When an Ir atom (bonded to 5 C, and to O and 3 Ir of the surface) of intact adsorbed (1,3-cyclohexadiene)(methylcyclopentadienyl)iridium on Ir(111), with a quarter layer of O in fcc hollows (2×2) (coverage 0.98 per nm²) is calculated with PBEsol ΔSCF on r2SCAN+rVV10 geometries (remark: its lab check passed, but had no case like this; partly dissociated, with a bond stretched by over 18%; a bond of the surface opens; less sure for a transition metal in a compound), the Ir 4f7/2 core-level binding energy (CLBE, Fermi-level reference, aligned to one measured peak) is 61.07 eV and the ΔBE(Ir 4f7/2) vs. the substrate peak is 0.26 eV.